Calculated properties

Q: What does r²SCAN give for Y6As2PSe3 in C2/m, No. 12?
A: The partial DOS of Y 4d states at EF per eV and Y atom is 0.56, the partial DOS of As 4s states at EF per eV and As atom is 0.004, the partial DOS of As 4p states at EF per eV and As atom is 0.075, the partial DOS of P 3p states at EF per eV and P atom is 0.052 and the partial DOS of Se 4p states at EF per eV and Se atom is 0.074.

Task: estimate the r²SCAN result for intermetallic Y2AuZn4Al3 in P-4m2, No. 115.
Answer: partial DOS of Y 4d states at EF per eV and Y atom 0.78, partial DOS of Au 5d states at EF per eV and Au atom 0.092, partial DOS of Zn 3d states at EF per eV and Zn atom 0.012 and partial DOS of Al 3p states at EF per eV and Al atom 0.34

Q: What does r²SCAN give for intermetallic LiPdCd2 in Fm-3m, No. 225?
A: The partial DOS of Pd 4d states at EF per eV and Pd atom is 0.16 and the partial DOS of Cd 4d states at EF per eV and Cd atom is 0.006.

Q: What does r²SCAN give for intermetallic Pt3Zn5 in Cmmm, No. 65?
A: The partial DOS of Pt 5d states at EF per eV and Pt atom is 0.16 and the partial DOS of Zn 3d states at EF per eV and Zn atom is 0.006.

Q: What does r²SCAN give for the dysprosium gold germanide DyAuGe in P63mc, No. 186?
A: The partial DOS of Dy 5d states at EF per eV and Dy atom is 0.23, the partial DOS of Au 5d states at EF per eV and Au atom is 0.030, the partial DOS of Ge 4s states at EF per eV and Ge atom is 0.005 and the partial DOS of Ge 4p states at EF per eV and Ge atom is 0.048.

Q: What does r²SCAN give for the niobium palladium phosphide NbPdP2 in Pnma, No. 62?
A: The partial DOS of Nb 4d states at EF per eV and Nb atom is 0.37, the partial DOS of Pd 4d states at EF per eV and Pd atom is 0.14 and the partial DOS of P 3p states at EF per eV and P atom is 0.14.

Q: What does r2SCAN+rVV10 give for the tantalum sulfide Ta5S8 in P312, No. 149?
A: The partial DOS of Ta 5d states at EF per eV and Ta atom is 0.49 and the partial DOS of S 3p states at EF per eV and S atom is 0.078.

Q: What does r²SCAN give for GeP2 in Pa-3?
A: The partial DOS of Ge 4s states at EF per eV and Ge atom is 0.095, the partial DOS of Ge 4p states at EF per eV and Ge atom is 0.045 and the partial DOS of P 3p states at EF per eV and P atom is 0.23.

Q: What does r²SCAN give for intermetallic HfMnFe in Imma, No. 74?
A: The partial DOS of Hf 5d states at EF per eV and Hf atom is 0.28, the partial DOS of Mn 3d states at EF per eV and Mn atom is 0.66 and the partial DOS of Fe 3d states at EF per eV and Fe atom is 0.51.

Task: estimate the r²SCAN result for the molybdenum zinc nitride Mo3Zn2N in P4132, No. 213.
Answer: partial DOS of Mo 4d states at EF per eV and Mo atom 0.93, partial DOS of Zn 3d states at EF per eV and Zn atom 0.022 and partial DOS of N 2p states at EF per eV and N atom 0.075

Task: estimate the r²SCAN result for intermetallic Ni2Pt3Au in P4/mmm, No. 123.
Answer: partial DOS of Ni 3d states at EF per eV and Ni atom 1.25, partial DOS of Pt 5d states at EF per eV and Pt atom 0.62 and partial DOS of Au 5d states at EF per eV and Au atom 0.20

Q: What does r²SCAN give for intermetallic V8Mo4Cr in C2/m, No. 12?
A: The partial DOS of V 3d states at EF per eV and V atom is 1.13, the partial DOS of Mo 4d states at EF per eV and Mo atom is 0.46 and the partial DOS of Cr 3d states at EF per eV and Cr atom is 0.77.

Task: estimate the r²SCAN result for the molybdenum chromium carbide MoCrC in P21/c, No. 14.
Answer: partial DOS of Mo 4d states at EF per eV and Mo atom 0.64, partial DOS of Cr 3d states at EF per eV and Cr atom 1.07 and partial DOS of C 2p states at EF per eV and C atom 0.14

Q: What does r²SCAN give for SrRh6SiBi3 in P-6m2, No. 187?
A: The partial DOS of Sr 4d states at EF per eV and Sr atom is 0.14, the partial DOS of Rh 4d states at EF per eV and Rh atom is 0.43, the partial DOS of Si 3p states at EF per eV and Si atom is 0.13, the partial DOS of Bi 6s states at EF per eV and Bi atom is 0.030 and the partial DOS of Bi 6p states at EF per eV and Bi atom is 0.21.

Task: estimate the r²SCAN result for Ti3Pd4P4 in Pm.
Answer: partial DOS of Ti 3d states at EF per eV and Ti atom 0.44, partial DOS of Pd 4d states at EF per eV and Pd atom 0.087 and partial DOS of P 3p states at EF per eV and P atom 0.070

Q: What does r²SCAN give for intermetallic Ba3AgSn3 in C2/m, No. 12?
A: The partial DOS of Ba 5d states at EF per eV and Ba atom is 0.36, the partial DOS of Ag 4d states at EF per eV and Ag atom is 0.056, the partial DOS of Sn 5s states at EF per eV and Sn atom is 0.008 and the partial DOS of Sn 5p states at EF per eV and Sn atom is 0.48.

Task: estimate the r²SCAN result for intermetallic EuPaIr2 in Pmmn, No. 59.
Answer: partial DOS of Eu 5d states at EF per eV and Eu atom 0.50, partial DOS of Eu 4f states at EF per eV and Eu atom 0.92, partial DOS of Pa 6d states at EF per eV and Pa atom 0.56, partial DOS of Pa 5f states at EF per eV and Pa atom 0.65 and partial DOS of Ir 5d states at EF per eV and Ir atom 0.14

Q: What does r²SCAN give for CePd2Ga2 in P4/nmm?
A: The partial DOS of Ce 5d states at EF per eV and Ce atom is 0.92, the partial DOS of Ce 4f states at EF per eV and Ce atom is 0.64, the partial DOS of Pd 4d states at EF per eV and Pd atom is 0.26, the partial DOS of Ga 4s states at EF per eV and Ga atom is 0.050 and the partial DOS of Ga 4p states at EF per eV and Ga atom is 0.64.

Q: What does r²SCAN give for Sr3Ag3Sn8 in C2/m?
A: The partial DOS of Sr 4d states at EF per eV and Sr atom is 0.27, the partial DOS of Ag 4d states at EF per eV and Ag atom is 0.045, the partial DOS of Sn 5s states at EF per eV and Sn atom is 0.059 and the partial DOS of Sn 5p states at EF per eV and Sn atom is 0.33.

Q: What does r²SCAN give for Y2RhAu3Ga4 in P-4m2?
A: The partial DOS of Y 4d states at EF per eV and Y atom is 0.80, the partial DOS of Rh 4d states at EF per eV and Rh atom is 0.53, the partial DOS of Au 5d states at EF per eV and Au atom is 0.097, the partial DOS of Ga 4s states at EF per eV and Ga atom is 0.030 and the partial DOS of Ga 4p states at EF per eV and Ga atom is 0.35.

Q: What does r²SCAN give for Sc5CBi2Sb in P4/mmm, No. 123?
A: The partial DOS of Sc 3d states at EF per eV and Sc atom is 1.07, the partial DOS of C 2p states at EF per eV and C atom is 0.063, the partial DOS of Bi 6s states at EF per eV and Bi atom is 0.005, the partial DOS of Bi 6p states at EF per eV and Bi atom is 0.067, the partial DOS of Sb 5s states at EF per eV and Sb atom is 0.002 and the partial DOS of Sb 5p states at EF per eV and Sb atom is 0.067.

Task: estimate the r²SCAN result for the strontium rhodium palladium antimonide Sr2Rh3PdSb4 in P-4m2, No. 115.
Answer: partial DOS of Sr 4d states at EF per eV and Sr atom 0.37, partial DOS of Rh 4d states at EF per eV and Rh atom 0.62, partial DOS of Pd 4d states at EF per eV and Pd atom 0.32, partial DOS of Sb 5s states at EF per eV and Sb atom 0.045 and partial DOS of Sb 5p states at EF per eV and Sb atom 0.41

Q: What does r2SCAN+U give for V6(P3O10)(P2O7)2 in P21/m, No. 11?
A: The partial DOS of V 3d states at EF per eV and V atom is 1.29, the partial DOS of P 3p states at EF per eV and P atom is 0.010 and the partial DOS of O 2p states at EF per eV and O atom is 0.044.

Task: estimate the r²SCAN result for intermetallic Nb6WIn in Pm-3, No. 200.
Answer: partial DOS of Nb 4d states at EF per eV and Nb atom 0.64, partial DOS of W 5d states at EF per eV and W atom 0.70, partial DOS of In 5s states at EF per eV and In atom 0.025 and partial DOS of In 5p states at EF per eV and In atom 0.069

Task: estimate the r²SCAN result for the calcium palladium arsenide Ca2Pd4As3 in I-4m2, No. 119.
Answer: partial DOS of Ca 3d states at EF per eV and Ca atom 0.19, partial DOS of Pd 4d states at EF per eV and Pd atom 0.32, partial DOS of As 4s states at EF per eV and As atom 0.026 and partial DOS of As 4p states at EF per eV and As atom 0.44

Task: estimate the r²SCAN result for intermetallic Ti5Ni4Zn in P4/mmm, No. 123.
Answer: partial DOS of Ti 3d states at EF per eV and Ti atom 0.95, partial DOS of Ni 3d states at EF per eV and Ni atom 0.53 and partial DOS of Zn 3d states at EF per eV and Zn atom 0.014

Q: What does r²SCAN give for intermetallic Sc2TiRu2 in Cmmm, No. 65?
A: The partial DOS of Sc 3d states at EF per eV and Sc atom is 0.56, the partial DOS of Ti 3d states at EF per eV and Ti atom is 0.23 and the partial DOS of Ru 4d states at EF per eV and Ru atom is 0.17.

Task: estimate the r2SCAN+U+rVV10 result for the silver copper bromide AgCuBr3 in C2/c, No. 15.
Answer: partial DOS of Ag 4d states at EF per eV and Ag atom 0.87, partial DOS of Cu 3d states at EF per eV and Cu atom 0.89 and partial DOS of Br 4p states at EF per eV and Br atom 1.01

Q: What does r²SCAN give for La2Pt4GaSb3 in P-4m2?
A: The partial DOS of Sb 5p states at EF per eV and Sb atom is 0.26.

Task: estimate the r²SCAN result for Y2Pt4InGe3 in P-4m2.
Answer: partial DOS of Y 4d states at EF per eV and Y atom 0.67, partial DOS of Pt 5d states at EF per eV and Pt atom 0.47, partial DOS of In 5s states at EF per eV and In atom 0.045, partial DOS of In 5p states at EF per eV and In atom 0.27, partial DOS of Ge 4s states at EF per eV and Ge atom 0.033 and partial DOS of Ge 4p states at EF per eV and Ge atom 0.40

Q: What does r²SCAN give for the lanthanum nickel antimonide LaNi2Sb2 in P4/nmm, No. 129?
A: The partial DOS of La 5d states at EF per eV and La atom is 0.39, the partial DOS of La 4f states at EF per eV and La atom is 0.084, the partial DOS of Ni 3d states at EF per eV and Ni atom is 0.50, the partial DOS of Sb 5s states at EF per eV and Sb atom is 0.030 and the partial DOS of Sb 5p states at EF per eV and Sb atom is 0.26.

Task: estimate the r²SCAN result for intermetallic CeIr5 in P6/mmm, No. 191.
Answer: partial DOS of Ce 5d states at EF per eV and Ce atom 0.36, partial DOS of Ce 4f states at EF per eV and Ce atom 1.16 and partial DOS of Ir 5d states at EF per eV and Ir atom 0.90